{"formula": "F at the Σ9 symmetric tilt grain boundary with [1-10] tilt axis and (221) habit plane in fcc Ir", "case": "most open Ir substitutional site, solute coverage 1/0.89 nm⁻²", "xc": "r2SCAN meta-GGA", "remark": "this method missed its lab check", "energy change on moving the solute from a substitutional site in bulk Ir to the segregation site [eV]": -1.78}
{"formula": "interfacial S in the Ir(111)/N-TiN(111) coincidence interface (N-terminated TiN)", "case": "interfacial solute density of one atom per 1.02 nm², 16:13 surface cells in coincidence at 13.9°, TiN side strained by 0.8% and 0.8%", "xc": "r2SCAN meta-GGA", "remark": "not checked against measurements; an idealized interface, with no sites tried inside the TiN", "segregation energy at the most stable site, relative to a substitutional site in bulk Ir (negative = favorable segregation) [eV]": -2.56}
{"formula": "O at the Ir(111)/β-Si₃N₄(0001) coincidence interface", "case": "solute replacing Ir, d = 0.2 Å from the interface plane, solute density 1/1.60 nm⁻², coincidence cell 25:3, twist 30°, ε(Si₃N₄) = 3.2%, 3.2%", "xc": "r2SCAN meta-GGA", "remark": "not checked against measurements; an idealized interface, with no sites tried inside the Si3N4; the solute relaxes over 1 Å off that site", "energy change on moving the solute from a substitutional site in bulk Ir to the segregation site [eV]": -3.53}
{"formula": "Si segregant at the Ta-terminated Ir(111)/WC-type TaN(0001) coincidence interface", "case": "interfacial solute density of one atom per 1.02 nm², 16:13 surface cells in coincidence at 13.9°, TaN side strained by 2.7% and 2.7%", "xc": "r2SCAN meta-GGA", "remark": "not checked against measurements; an idealized interface, with no sites tried inside the TaN", "segregation energy at the most stable site, relative to a substitutional site in bulk Ir (negative = favorable segregation) [eV]": -0.16}